Simulation summary

Calculations on CsBiMnCl6 (P312) with r2SCAN+U+rVV10 yield a dNN(Mn–Cl) of 2.55 Å, a dNN(Bi–Cl) of 2.72 Å and a dNN(Cs–Cl) of 3.43 Å.
Calculations on InCrTeO6 (P-31c) with r2SCAN+U yield a bulk modulus B0 of 176 GPa.